Calculated properties

Zn2MoO4 in C2/c, +1.2% uniaxial strain along [010] | HSE06 hybrid DFT | calculated band gap E<sub>g</sub> 1.14 eV